First-principles data

r2SCAN meta-GGA gives CuInHfSe3 [P2_1/m, monoclinic] an E(VB) − E(VB−1) of 0.02 eV.
r2SCAN+rVV10 predicts that RbK2Na3Br6 [C2/m, monoclinic] has an E(VB) − E(VB−1) of 0.00 eV.
r2SCAN meta-GGA predicts that RbPbAsO4 [P2_1/m, monoclinic] has an E(VB) − E(VB−1) of 0.00 eV.
r2SCAN meta-GGA predicts that BaGaH4I [C2/m, monoclinic] has an E(VB) − E(VB−1) of 0.21 eV.
r2SCAN+rVV10 predicts that LiSbBr6 [C2/m, monoclinic] has an E(VB) − E(VB−1) of 0.06 eV.
r2SCAN+rVV10 gives C14H11N3O2 [P-1, triclinic] an E(VB) − E(VB−1) of 0.03 eV.
r2SCAN+rVV10 gives BaSrAgBi [F-43m, cubic] an E(VB) − E(VB−1) of 1.49 eV.
r2SCAN+rVV10 predicts that CsZnGaAs2 [C2/m, monoclinic] has an E(VB) − E(VB−1) of 0.09 eV.
r2SCAN meta-GGA gives Li2ScCl5 [Cmcm] an E(VB) − E(VB−1) of 0.16 eV.
r2SCAN+rVV10 predicts that Tl2PrBiS4 [P2/m, monoclinic] has an E(VB) − E(VB−1) of 1.06 eV.
r2SCAN+rVV10 predicts that Tl3NdEr2S6 [C2/m, monoclinic] has an E(VB) − E(VB−1) of 1.04 eV.
r2SCAN meta-GGA predicts that K2IF5 [P-1] has an E(VB) − E(VB−1) of 0.42 eV.
r2SCAN+rVV10 gives dilithium 4,4'-biphenyldicarboxylate (C14H8Li2O4) an E(VB) − E(VB−1) of 0.00 eV.
r2SCAN+rVV10 gives C6H11NO4 [C2, monoclinic] an E(VB) − E(VB−1) of 0.07 eV.
r2SCAN meta-GGA predicts that LN (LiNbO3) [Pnma, orthorhombic] has an E(VB) − E(VB−1) of 0.00 eV.
r2SCAN+rVV10 predicts that K2NaScAs2 [Ibam, orthorhombic] has an E(VB) − E(VB−1) of 0.66 eV.